{"formula": "KAg3CdC6N6", "sg": "P312", "case": "neutral Ag vacancy, 34-atom cell, from the pure elements", "xc": "GGA-PBEsol", "formation energy [eV]": 2.0}
{"formula": "Pt₄SrB", "sg": "P6/mmm, #191", "case": "neutral Pt vacancy defect (VPt) (6-fold site), 36 atoms per supercell, pure elements as reference", "xc": "HSE06", "remark": "doubtful: it includes the strain energy of another functional's geometry", "formation energy [eV]": 0.9}